At the r2SCAN level, the (1 0 0) face of Ti-Ta-W-Mo compound TiTa2W2Mo4 (#12) (6.4-Å-thick slab) shows a surface energy per unit area of 3.4 J m-2.
At the HSEsol level, the (11-20) face of NaICl2 (#194) (10.9-Å-thick slab) (remark: doubtful: it includes the strain energy of another functional's geometry) shows a surface energy per unit area of 0.1 J m-2.
According to PBEsol, the (0 1 0) face of LaBrI2 (#11) (11.4-Å-thick slab) has a surface energy per unit area of 0.3 J m-2.
At the LDA level, the (10-10) face of Ba-Sr-Ag compound BaSr2Ag6 (#191) (21.4-Å-thick slab) (remark: doubtful: it includes the strain energy of another functional's geometry) shows a surface energy per unit area of 1.0 J m-2.
According to rev-vdW-DF2, the (0001) face of Mg-Sc-Pd compound Mg2ScPd2 (#164) (11.0-Å-thick slab) (remark: doubtful: it includes the strain energy of another functional's geometry) has a surface energy per unit area of 0.8 J m-2.
At the MS0 level, the (0 1 0) face of Ca-Pd-Au compound Ca2PdAu (#11) (4.5-Å-thick slab) (remark: doubtful: it includes the strain energy of another functional's geometry) shows a surface energy per unit area of 0.9 J m-2.
According to BEEF-vdW, the (1 0 0) face of zinc telluride ZnTe (#59) (8.6-Å-thick slab) (remark: doubtful: it includes the strain energy of another functional's geometry) has a surface energy per unit area of 0.2 J m-2. Measurements on ZnTe (F-43m) find a surface energy of 0.56 J/m² ((110) face, fracture energy, fracture experiments).
At the PBEsol level, the (0 1 0) face of Cu2Cs2SSe (#38) (8.0-Å-thick slab) shows a surface energy per unit area of 0.3 J m-2.
At the PET-OMat-S (machine-learned potential) level, the (1 0 0) face of Co-Au-Cu-Sn compound CoAu3Cu2Sn6 (#12) (19.4-Å-thick slab) shows a surface energy per unit area of 0.7 J m-2.
At the PBEsol level, the (1 1 1) face of magnesium silicide Mg2Si (#225) (11.0-Å-thick slab) shows a surface energy per unit area of 0.7 J m-2.
According to PBEsol, the (1 0 0) face of GeO2 (#33) (5.2-Å-thick slab) has a surface energy per unit area of 0.6 J m-2.
According to MEAM (force field), the (001) surface of V (Fd-3m) (6.3 Å film) has a surface energy per unit area of 2.5 J m-2. In experiments on V (bcc, Im-3m), the mean surface energy is 2.5 J/m².